Computed values

formula	space group	system	experiment	method	remark	result
In2GaP3	I-4m2	(100) surface, 6.1 Å film	-	PBE+D3	-	calculated smallest direct gap 0.921 eV
ordered Si0.5Sn0.5	Imm2	-	-	DFT (r2SCAN)	-	formation energy 0.2 eV/atom
Si4Ge3C	P-43m	Al substituting for Si, 6.25% Al	-	DFT (PBE)	-	lattice constant a 5.307 Å; mean distance from the doped site to its nearest neighbour 2.083 Å; change in volume per atom 0.447 %
ordered CuCl0.5Br0.5	P4_2cm	Ag at the Cu position, 1 in 16	-	PBE+D3(BJ)	-	lattice constant a 3.899 Å; lattice constant c 11.98 Å; mean distance from the doped site to its 2 nearest neighbours 2.479 Å; change in volume per atom 1.385 %
sinoite (Si2N2O)	-	S at the N position, 1 in 12	-	DFT (PBE)	doubtful: it includes the strain energy of another functional's geometry	substitution energy 4.7 eV
ordered Ga0.5Al0.5N (11-20)	P3m1	7.9 Å film	-	PET-MAD-S 1.6 (machine-learned potential)	-	surface energy 2.2 J/m2
Ca4PSbO	I4mm	neutral Ca monovacancy (6-fold site), 35-atom cell	-	LAK	-	calculated widest gap near the Fermi level 1.754 eV; calculated gap between filled and empty levels 0.000 eV
InAs	Pa-3	(001) surface, 7.5 Å film	bulk InAs (zincblende, F-43m): band gap = 0.35 eV (300 K)	DFT (PBE)	doubtful: the cells may differ in a second way, such as a distortion that only some of them made, so their differences needn't come from the stated change	calculated smallest direct gap 1.031 eV
orthorhombic Ag3Sn (100)	-	7.2 Å film	-	DFT (PBEsol)	-	surface energy 0.8 J/m2
AgCd2AlTe4	Pmm2	neutral Te-on-Cd antisite, 32-atom cell	-	DFT (PBEsol)	doubtful: the average over energy may be far from the value at the Fermi level itself, and can even change the other way	density of states within about 0.4 eV of the Fermi level 0.056 states/eV per atom
IrCo	R-3m	(11-20) surface, 9.2 Å film	-	DFT (PBE)	-	net magnetic moment 0.9 μB/atom
NaLaNi4Si2	P-6m2	-	-	DFT (r2SCAN)	-	density of states within about 0.4 eV of the Fermi level 0.599 states/eV per atom
Ga3Sc2AlP3N3	Cm	-	-	MACE-MPA-0 (machine-learned potential)	-	bulk modulus 86 GPa
Ra (110)	Im-3m	7.2 Å film	-	PET-MAD-S 1.6 (machine-learned potential)	-	surface energy 0.2 J/m2
SrCaTi2O6 (100)	I-42m	10.8 Å film	-	DFT (PBEsol)	-	surface energy 1.0 J/m2
Ca3Ag3AsP2	P-62m	-	-	DFT (PBEsol)	-	formation energy -0.8 eV/atom
GaSe	-	neutral Se monovacancy in a sheet, 36-atom cell, Ga-rich	-	DFT (LDA)	doubtful: it includes the strain energy of another functional's geometry	formation energy 1.9 eV
1T-NbSe2	-	-	-	PBE+D3(BJ)	-	density of states within about 0.2 eV of the Fermi level 0.550 states/eV per atom; mean Fermi velocity 5.111 10⁵ m/s
CaAg (100)	Cmcm	8.1 Å film	-	DFT (LDA)	doubtful: it includes the strain energy of another functional's geometry	surface energy 1.0 J/m2
LaNi2Si (11-20)	R-3m	4.0 Å film	-	DFT (LDA)	-	work function 4.0 eV
Ti5NbN6 (100)	C2/m	13.5 Å film	-	DFT (PBE)	-	work function 2.9 eV
ordered HfSe1.25Te0.75	Cm	-	-	optB86b-vdW	doubtful: it includes the strain energy of another functional's geometry	formation energy -1.1 eV/atom
FeB-type YPt (010)	-	4.5 Å film	-	DFT (PBEsol)	-	surface energy 1.5 J/m2
ScTeI	-	sheet	-	TPSS	doubtful	electron affinity 4.5 eV